{"compound": "BiMnO(PO4)", "space_group": "P-1", "system": "at 300 K", "method": "r2SCAN+U", "upper cut-off frequency enclosing 50% of the integrated spectral thermal conductivity κ(ω) [cm⁻¹]": 38, "upper cut-off frequency enclosing 90% of the integrated spectral thermal conductivity κ(ω) [cm⁻¹]": 157}
{"compound": "ordered In0.125Ga0.875N", "space_group": "Cm, monoclinic", "method": "r²SCAN", "refractive index nb (E ∥ b)": 2.375, "RI for light linearly polarised in the direction θ = 4° (from z), φ = 180° (from x)": 2.376, "RI for light linearly polarised in the direction θ = 86° (from z), φ = 0° (from x)": 2.410}
{"compound": "La2NHTe", "space_group": "I-4m2", "system": "at 600 K", "method": "r²SCAN", "κL along a in a single 100 nm grain [W m⁻¹ K⁻¹]": 2.7, "lattice contribution to the thermal conductivity along b within one grain of size 100 nm [W m⁻¹ K⁻¹]": 2.7, "κL ∥ c (within one 100 nm grain) [W m⁻¹ K⁻¹]": 1.0}
{"compound": "TiNiSi-type MnCoGe", "method": "r²SCAN", "dν/dP of the highest-wavenumber mode [cm-1/GPa]": 3.4, "Gruneisen parameter of the highest phonon mode": 1.56, "lowest mode Grüneisen parameter γi, excluding modes below 50 cm-1": 0.1, "K0 [GPa]": 145}
{"compound": "Cu2MnGaS4", "space_group": "I-42m", "method": "r²SCAN", "vibrational contribution to the free energy at 50 K [meV per atom]": 38, "vibrational contribution to the free energy at 100 K [meV per atom]": 35, "vibrational contribution to the free energy at 200 K [meV per atom]": 19, "vibrational contribution to the free energy at 298 K [meV per atom]": -8, "vibrational contribution to the free energy at 600 K [meV per atom]": -130, "vibrational contribution to the free energy at 1000 K [meV per atom]": -351}
{"compound": "corundum-type In2O3", "space_group": "R-3c", "system": "electrons", "method": "r2SCAN + spin-orbit coupling", "300 K Seebeck coefficient when doped to 1e+18 carriers per cubic centimeter [uV/K]": -283, "300 K Seebeck coefficient when doped to 1e+19 carriers per cubic centimeter [uV/K]": -113, "300 K Seebeck coefficient when doped to 1e+20 carriers per cubic centimeter [uV/K]": -29}
{"compound": "IrSb3S6", "space_group": "P21/m, monoclinic", "system": "at 600 K", "method": "r2SCAN+rVV10", "median mean free path (MFP) of heat-conducting phonons [nm]": 6.3, "median speed of heat-carrying phonons [km s⁻¹]": 1.7, "median phonon lifetime (heat-carrying modes) [ps]": 3.3}
{"compound": "YMg2ZrAu4", "space_group": "P4/mmm, tetragonal", "method": "PBEsol + spin-orbit coupling", "resistivity ρ at 300 K [μΩ-cm]": 38.0}